DFT results

Crystal & Space group & Case & Functional & Theoretical band gap [eV] \\
\hline
LiVF6 & C2/m & under uniaxial strain of -2.4% in the [001] direction & r²SCAN+D3(BJ) & 3.41 \\